First-principles data

Mg3BiSb [P3m1] by HSE06+D3 -> heat of formation -0.4 eV atom⁻¹
NiBr2 [R-3m, No. 166] by PBE -> heat of formation -0.4 eV atom⁻¹ [experimental value: formation enthalpy -50.7 kcal/mol (298 K)]
Ta5WSe3 [Pmmn, No. 59] by r2SCAN -> heat of formation -0.5 eV atom⁻¹
PbSe [R-3c, No. 167] by PBE -> heat of formation -0.5 eV atom⁻¹ [experimental value: PbSe (Fm-3m): formation enthalpy -102.93 kJ/mol]
NaLiCrO3 [Cc] by r2SCAN+U -> heat of formation -2.1 eV atom⁻¹
Cs5Pt4Tl [I-4, No. 82] by PBE -> heat of formation 0.1 eV atom⁻¹
CoNiP [F-43m, No. 216] by r2SCAN -> heat of formation -0.5 eV atom⁻¹
ScFeGa5 [P4/mmm, No. 123] by r2SCAN -> heat of formation -0.4 eV atom⁻¹